Computed values

1. H interstitial near the interface of a-SiO2 and the (-201) face of β-phase Ga2O3, 5.9 Å into the amorphous SiO2 from interface 2, bonded to 1 O at charge +1, bonded to 1 Si at charge -1: HSE06 hybrid DFT (remark: one site in one model; a metastable level; includes a wider rearrangement of the stack; not converged with the cell's size; this method missed its lab check) transition level above valence band of β-Ga2O3 (0/-1) 1.73 eV, transition level below conduction band of β-Ga2O3 (0/-1) 2.46 eV, transition level above valence band of amorphous SiO2 (0/-1) 2.27 eV, transition level below conduction band of amorphous SiO2 (0/-1) 5.20 eV
2. V_O–H complex near the a-Al2O3/β-Ga2O3(-201) interface, 3.1 Å into the amorphous Al2O3 from interface 1: HSE06 hybrid DFT (remark: one site in one model; a metastable level; the passivant doesn't stay bonded at the defect; this method missed its lab check) transition level above valence band of β-Ga2O3 (+2/+1) 1.61 eV